r²SCAN gives a-InGaZnO$_{4}$:F_i (charge -1, as a fluoride ion, with F bonded to Ga at 1.94 Å, Zn at 2.00 Å) (remark: a learned potential made the glass) a highest harmonic vibrational frequency of the defect atoms (host fixed) of 446 cm⁻¹ and a q$_{Bader}$ of that F of -0.80 e. ωB97M-V/C-PCM//B3LYP-D4 predicts that the aqueous oxidation of the Si-P bond of Si(OH)3-PH2 (a cluster model of phosphorus-doped silicon) by HO2⁻ (3 further explicit waters, etchant at 1 mol/L, multistep oxidation) (remark: this method missed its lab check) has a Gibbs energy change ΔG for forming the prereaction complex from the separated reactants at 25 °C of -26.4 kJ mol⁻¹, a G$_{rel}$ of the 1st TS (forming Si–O bond, 25 °C, zero at separated reactants) of 13.7 kJ mol⁻¹, a G(first intermediate, adduct) − G(separated reactants) at 25 °C of -6.5 kJ mol⁻¹, a Gibbs free energy of TS2 (Si–P bond cleavage) relative to the separated reactants at 25 °C of 3.7 kJ mol⁻¹, a ΔG(separated reactants → Int2) at 25 °C, with the bond cleaved and a new substituent on the central atom of -31.0 kJ mol⁻¹ and a relative free energy of the third TS with respect to the separated reactants, P-O forms and O-O breaks, 25 °C of 25.2 kJ mol⁻¹. harmonic transition-state theory on optB88-vdW//rev-vdW-DF2 predicts that splitting of RhCl(PF3)2* into RhCl(PF3)* and PF3* on the (211) face of rhodium with preadsorbed oxygen at 7.9 × 10¹⁴ cm⁻² (in-plane cell area 1.78 nm²) (remark: the same calculation in rev-vdW-DF2 missed its lab check on clean surfaces' barriers; the barrier may be far too high, as the path may not begin at the reactant's lowest pose; the layer rearranges into a higher form than its reference, and a lower one may exist; may be too fast, as any rise to the separated fragments isn't counted) has a log10 γ (reaction probability per gas-phase collision with the surface, no blocking by the layer, 300 °C) of 0.0. HSE06 ΔSCF predicts that a Si atom (bonded to 3 O at 1.59 Å and 1 F at 1.64 Å; bonded to the added F; 1.7 Å into the amorphous SiO2 from the interface) at an O vacancy with added F (charge +1; 0.5 Å into the amorphous SiO2 from the interface) in a stack of amorphous InGaZnO$_{4}$ with an amorphous SiO$_{2}$ overlayer (model #2) (remark: atoms' shifts narrowly missed their lab check; one small model of the interface; includes a wider rearrangement of the stack; the frozen core made Si's shifts 12% too large in test molecules) has a change in the same atom's Si 2p binding energy on introducing the defect of 1.05 eV. LAK on r²SCAN geometries gives an O atom (bonded to 3 In and 1 Zn at 2.09 to 2.32 Å) in amorphous In-Ga-Zn oxide (In:Ga:Zn = 3:2:1) (defect-free, quenched sample 4) (remark: such values missed their lab check; a learned potential made the glass; the sign means little, as η is near 1) a ¹⁷O NMR quadrupolar coupling parameter C_Q of 2.80 MHz. PBEsol on HSE06 geometries gives La on Hf's site next to Mg on Hf's site in HfZrO4 (space group Pc) (polar orthorhombic phase, Hf and Zr in alternate (001) planes, charge 0, spin 1/2, about C1 symmetry, nucleus: Zr with 7 O at 2.04 to 2.30 Å, 2.1 Å from the atom with the most spin) (remark: a lower, rearranged state exists; the isotropic part lacks core polarization) an axial hyperfine parameter b of ⁹¹Zr (defined by A∥ = a + 2b) of 0.42 MHz. TASK on r²SCAN geometries gives GaAlAs$_{2}$:Cd (P-4m2, [Cd] = 6.8×10²⁰ cm⁻³, 6.25% of Al sites) (ordered alloy, periodic array of neutral dopants, at the undoped r2SCAN lattice, no spin-orbit coupling) (remark: not checked against measurements) a penetration of the Fermi level into the valence band of 0.167 eV and an E$_{C}$ − E$_{F}$ of 2.073 eV. r²SCAN+rVV10 predicts that the reaction PH3(g) → PH2* + H* (dissociative adsorption; PH2 goes to the Ga atom and H to the P atom) at two bonded surface atoms (bare Ga and bare P) on clean GaAs (110) (1.35 nm² cell) (remark: not checked against measurements) has an E$_{ads}$ of the unreacted molecule (negative = bound) of -0.84 eV and a product energy referenced to the separated reactants of -0.90 eV. HSE06 on r²SCAN geometries predicts that an O atom (bonded to 3 In; to 3 In and 1 Ga without the defect; 3.34 Å from the defect) at interstitial H (charge +1; as a hydroxyl; nearest metals Ga at 2.3 Å, In at 2.4 Å, Ga at 2.6 Å, In at 3.0 Å and In at 3.4 Å) in amorphous In-Ga oxide (In:Ga = 2:1) (remark: such values missed their lab check; a learned potential made the glass) has a ¹⁷O NMR quadrupolar coupling parameter C_Q of 4.32 MHz. r²SCAN molecular dynamics gives the recoil ejection of HfF from the surface of F-modified hydroxylated m-HfO$_{2}$(-111) (2.3 terminal + 2.3 bridging OH/nm², 4.6 OH/nm² replaced by F) (kick along the outward normal to the group HfF as a whole with ligands that it shared with its neighbours, which has 5 Hf-O, 1 Hf-F and 1 F-Hf bonds to the surface and whose Hf lies 1.19 Å below the highest atom, 1.31 nm² cell at 0 K, one trajectory after a recoil of 19.54 eV, the departing fragment being the kicked atoms with any ligands that hung on them, less any that have broken away) (remark: may be off, as the trajectory didn't conserve energy well) a Δz(t = 13.5 fs) of the outgoing fragment of 0.58 Å, a Δz(t = 24.76 fs) of the outgoing fragment of 1.01 Å, a Δz(t = 39.91 fs) of the outgoing fragment of 1.53 Å, a Δz(t = 57.35 fs) of the outgoing fragment of 2.04 Å, a Δz(t = 78.63 fs) of the outgoing fragment of 2.52 Å and a Δz(t = 112.2 fs) of the outgoing fragment of 3.02 Å. r²SCAN predicts that the complex formed by a Hf atom occupying a La lattice site and a N atom occupying an O lattice site in A-lanthanum sesquioxide (charge 0, on the O site with 4 La at 2.37 to 2.45 Å) has a Bader charge of one La atom 4.6 Å from the defect center of 2.08 e. HSE06 ΔSCF on r²SCAN+rVV10 geometries gives a C atom (in C4H13N2Si; bonded to 3 H and N; one of 4 alike) of the adsorbed product of the step SiH(NMe2)3 → SiH(NMe2)2* + NMe2* on p(2×2) asymmetric-dimer reconstruction of clean Ge(100) (coverage 0.78 per nm²) (remark: its lab check passed, but had no case like this; the product may have lower forms) a C 1s binding energy (referenced to the vacuum level of the adsorbate-free surface, calibrated to one measured line) of 290.78 eV. RPBE on rescaled rev-vdW-DF2 geometries predicts that P in a subsurface interstitial site below the Si-terminated (10-11) face of MoSi$_{2}$ in its hexagonal form (1.4 P atoms/nm², most stable site 2.15 to 4.3 Å deep) (remark: the same calculation in rev-vdW-DF2 missed its lab check on pure metals; metastable, as a structure with a displaced host atom lies over 1 eV lower) has a ΔE$_{abs}$ for PH$_{3}$(g) → P(abs) + 3/2 H$_{2}$(g) (negative if exothermic) of 4.51 eV and a ΔE relative to on-surface P of 5.48 eV. r²SCAN with HSE06 band edges + a polaron self-interaction correction predicts that a Ba atom occupying an Y lattice site in YAG (yttrium aluminium garnet) (remark: the host's gap may be too narrow; this method missed its lab check) has a (0/-1) acceptor level above the valence band of 1.59 eV and a (0/-1) acceptor level below the conduction band of 4.66 eV. PBEsol on rescaled r²SCAN geometries predicts that a freestanding (10-10) thin film (t = 1.91 nm) of rhenium (Re) (space group #194) (16 atomic layers, both faces Re-terminated and cut 0.80 Å above the next layer) (remark: this method missed its lab check on elements' work functions) has a work function Φ of 4.80 eV. r²SCAN ΔSCF on HSE06 geometries gives a Si atom (bonded to 1 H at 1.48 Å and 4 O at 1.67 to 1.76 Å; bonded to the added H; 4.7 Å into the amorphous SiO2 from the interface) at interstitial H (charge -1; 4.7 Å into the amorphous SiO2 from the interface) in a stack of monoclinic HfO$_{2}$(001) film on an amorphous SiO$_{2}$ substrate (remark: atoms' shifts narrowly missed their lab check; one small model of the interface; the frozen core made Si's shifts 12% too large in test molecules) a change in the same atom's Si 2p binding energy on introducing the defect of -2.21 eV. ωB97M-V/SMD//B3LYP-D4 gives the aqueous cleavage of the Si-Sb bond of SiH2(OH)-SbH2 (a cluster model of antimony-doped silicon) by water (helped by H3PO4) (3 further explicit waters, etchant at 1 mol/L, direct path with no adduct) (remark: this method missed its lab check) a gas-phase electronic contribution to the activation free energy at 25 °C of 1.4 kJ mol⁻¹, a continuum solvation correction ΔΔG_solv to the free-energy barrier at 25 °C of 16.9 kJ mol⁻¹, a zero-point component ΔE$_{ZPE}$ of the Gibbs activation energy at 25 °C of 3.0 kJ mol⁻¹, a thermal enthalpy correction to ΔG‡ (excluding ZPE) at 25 °C of -2.5 kJ mol⁻¹ and an entropic contribution (−TΔS‡) to the Gibbs free energy of activation at 25 °C of 57.1 kJ mol⁻¹. harmonic transition-state theory on rev-vdW-DF2 predicts that the reaction Ti(N(CH3)2)3(Cp)* → Ti(CH3NCH2)(N(CH3)2)2(Cp)* + H* on Si-terminated C54-TiSi2(111) precovered with 8.8 Cl per nm² (1.82 nm² cell) (remark: this method missed its lab check on clean surfaces' barriers; the surface itself rearranges; the layer rearranges into a lower form than its reference; an adsorbed state may be short-lived; counts from the reactant's rearranged layer; may include a further rebuilding of the surface; only an estimate, as no saddle converged; may be too fast, as any rise to the separated fragments isn't counted) has a log₁₀ of the forward rate constant k$_{f}$ (s⁻¹) at 200 °C of 8.9, a log₁₀ of the forward rate constant k$_{f}$ (s⁻¹) at 300 °C of 9.4 and a log₁₀ of the forward rate constant k$_{f}$ (s⁻¹) at 400 °C of 9.8. optB88-vdW//rev-vdW-DF2 gives surface-bound SiClF$_{2}$ on (210)-oriented HfSi (silicon termination, axial lengths b < c < a) (remark: the same calculation in rev-vdW-DF2 missed its lab check) a formation energy w.r.t. HF(g) + SiH$_{4}$(g) + HCl(g) + H$_{2}$(g) of -4.87 eV. ωB97M-V//ωB97X-D3(BJ) predicts that the homogeneous gas-phase protolytic reaction between SiBr$_{4}$ and CH$_{3}$SH producing SiBr$_{3}$SCH$_{3}$ and HBr has a molar reaction enthalpy Δ$_{r}$H at T = 298 K of 14.5 kJ mol⁻¹, a molar Gibbs energy change on reaction at 100 °C and a pressure of 1 bar of 15.7 kJ mol⁻¹, a molar Gibbs energy change on reaction at 200 °C and a pressure of 1 bar of 16.2 kJ mol⁻¹, a molar Gibbs energy change on reaction at 300 °C and a pressure of 1 bar of 16.6 kJ mol⁻¹ and a molar Gibbs energy change on reaction at 400 °C and a pressure of 1 bar of 16.9 kJ mol⁻¹. r²SCAN predicts that a pair of substitutional Al and Ti atoms on the Ru sublattice of elemental ruthenium (Ru) (space group #194) (96-site supercell, 5.05 Å apart, on lattice sites 5.06 Å apart, sharing 1 host neighbour) (remark: this method missed its lab check on indium's pairs in Cu and Ag) has an E$_{b}$ (positive if bound) of 0.043 eV. r²SCAN+rVV10//rev-vdW-DF2 gives the reaction HCOOH* → HCOO* + H* on Mo(321) precovered with 6.3 Br per nm² (1.11 nm² cell) (remark: the same calculation in rev-vdW-DF2 missed its lab check on clean surfaces' barriers; any barrier to entering the layer is left out) an E$_{TS}$ relative to the gas-phase reactant of -0.80 eV. r²SCAN gives an O atom (bonded to 2 Ga and 1 Zn; 3.76 Å from the defect) at interstitial H (charge -1; as a hydroxyl; nearest metals Ga at 2.5 Å, Zn at 2.7 Å, Ga at 2.8 Å, Zn at 2.9 Å and In at 2.9 Å) in non-crystalline In–Ga–Zn oxide with [In]:[Ga]:[Zn] = 1:3:6 (remark: not checked against measurements; a learned potential made the glass; metals trap two of the electrons, and in HSE06 such forms are almost never as stable as charge +1; includes a lasting rearrangement of the glass; without the cell's charged background, about 0.2 eV higher per unit of positive charge; with the core hole its sign may differ) an initial-state O 1s core-level binding energy shift relative to the O average in the defect-free film of -0.06 eV and an initial-state O 1s core-level shift (CLS) from the same atom's binding energy in the pristine structure of 0.06 eV. DD-RSH-CAM gives a Pd atom occupying a Cd lattice site in cadmium(II) telluride (CdTe) a PL band width W(300 K) for electron capture by the 0 state of 0.25 eV. PBEsol at r²SCAN's lattice gives the complex formed by a Si antisite on the C site and a vanadium atom occupying a Si lattice site in 4H-carborundum (4H polytype, charge 0, Cs but nearly C3v symmetry) a mean separation of the defect's silicon atom from 3 neighbouring silicon atoms of 2.198 Å. HSE06 gives N occupying a lattice site of Si with additional H near the interface between a film of Si$_{4}$O$_{5}$N$_{2}$ and its Si(001) substrate (2.1 Å into the Si from interface 1) (remark: one site in one model; one charge is only metastable; the passivant doesn't stay bonded at the defect; includes a wider rearrangement of the stack; this method missed its lab check) a thermodynamic transition level ε(+1/0) relative to the Si valence band maximum of -0.83 eV. RPBE on rescaled PBEsol geometries predicts that the step running along [1-210] that results from misorientation towards (10-10) on the (10-11) surface of cobalt metal (Co) (space group #194) (unreconstructed, terrace ending in a close pair of planes, one layer high, from the vicinal (20-21) surface with terraces 8.0 Å wide, lowest-energy edge termination in PBEsol, whose least coordinated atom is Co with 8 neighbours) (remark: such dipoles came out smaller than the few measured ones) has a step dipole moment per repeat unit (positive when it reduces the work function) of 0.027 D. r²SCAN predicts that the complex formed by a N atom occupying an O lattice site and a Zr atom occupying an Al lattice site in alpha-aluminum(III) oxide (charge 0, C1 symmetry, atom: the defect's N, with 3 Al and 1 Zr as neighbours) has a single-atom spring constant k$_{max}$ along the stiffest direction with all other atoms clamped of 41.8 eV/Å², an intermediate principal value of the onsite force-constant tensor Φ$_{ii}$ (all other atoms clamped) of 28.0 eV/Å² and an on-site force constant along the softest direction (all other atoms fixed) of 14.4 eV/Å². HSE06 on r²SCAN geometries gives Ni interstitial at the P-core Lomer dislocation in gallium monophosphide (GaP) (space group #216) (Burgers vector 1/2⟨110⟩, line along ⟨110⟩, glide plane (001), core structure: 5/7 ring, one defect per 15.4 Å of line) (remark: not checked against measurements; the crystal between the cell's cores is strongly sheared) a ground-state charge of the core-segregated defect with E$_{F}$ at the middle of the band gap of 0.00 e, a ground-state charge of the defect in bulk material away from the dislocation, E$_{F}$ at the middle of the band gap of 0.00 e, a (0/-2) transition level above the bulk valence band maximum for the defect at the dislocation core of 1.36 eV and a Fermi level above the bulk VBM at which the defect in the bulk changes between charge states +1 and 0 of 0.70 eV. r²SCAN gives an In atom (bonded to 6 O; 2.58 Å from the defect) at an O vacancy (charge +2; the missing O was bonded to 1 In and 2 Ga; nearest metals Ga at 2.3 Å, Ga at 2.4 Å, In at 2.6 Å, Zn at 2.8 Å and Ga at 3.1 Å) in non-crystalline In–Ga–Zn oxide with [In]:[Ga]:[Zn] = 2:3:1 (remark: such values missed their lab check, which had only other elements; a learned potential made the glass; includes a lasting rearrangement of the glass) a ¹¹⁵In C_Q of -287 MHz and a quadrupolar asymmetry parameter η$_{Q}$ of 0.73. PBEsol predicts that a lone P ad-atom on Al(110) (remark: not checked against measurements) has an adatom adsorption energy E$_{ads}$ (gas-phase atom as zero, negative if bound) of -5.010 eV. LAK on r²SCAN geometries predicts that an O atom (bonded to 2 In and 1 Ga; to 3 In and 1 Ga without the defect; 3.08 Å from the defect) at an O vacancy holding one H (charge +1; as H on metal; the missing O was bonded to 1 In, 2 Ga and 1 Zn; nearest metals Ga at 1.8 Å, Zn at 1.8 Å, In at 2.2 Å, Ga at 2.9 Å and In at 3.7 Å) in non-crystalline In–Ga–Zn oxide with [In]:[Ga]:[Zn] = 2:1:1 (remark: such values missed their lab check; a learned potential made the glass) has a ¹⁷O NMR quadrupolar coupling parameter C_Q of 5.21 MHz.